Computed values

At the LAK on r2SCAN geometries level, a Zn atom (bonded to 5 O; to 4 O without the defect; 3.69 Å from the defect) at an O vacancy (charge 0; the missing O was bonded to 1 In, 1 Ga and 2 Zn; nearest metals Zn at 1.7 Å, Zn at 1.7 Å, Ga at 1.7 Å, In at 2.4 Å and In at 3.4 Å) in melt-quenched amorphous InGaZnO4 (quench rate 270 K/ps) (remark: such values missed their lab check; a learned potential made the glass; includes a lasting rearrangement of the glass) shows an electric quadrupole interaction constant C_Q(⁶⁷Zn) of -35.3 MHz.